Computed values

We ran DFT-r2SCAN on a Zn atom (bonded to 5 O; 3.34 Å from the defect) at interstitial H (charge -1; as H on metal; nearest metals Zn at 1.8 Å, In at 1.9 Å, Zn at 2.7 Å, Ga at 2.7 Å and In at 2.8 Å) in a-InGaZnO4 at a low density of 5.24 g/cm³ (remark: such values missed their lab check; a learned potential made the glass; usually not the lowest form at this charge; includes a lasting rearrangement of the glass) and found that its quadrupole coupling C_Q of ⁶⁷Zn is 17.9 MHz and its field-gradient asymmetry η is 0.15.